Simulation summary

## RuAl (ruthenium aluminide) in Pm3̄m, No. 221, interstitial O paired with Mn substituting for Al, CsCl-type, 108 sites, 3.38 Å separation, no host atom shared as a neighbour, O surrounded by 2 Al and 2 Ru
r²SCAN results
local magnetic moment on Mn: 3.13 μ_B
local magnetic moment on O: 0.00 μ_B

## Ti3SiC2 in P63/mmc, Mn on C's site
RPBE on r²SCAN geometries results
local magnetic moment on Mn: 0.44 μ_B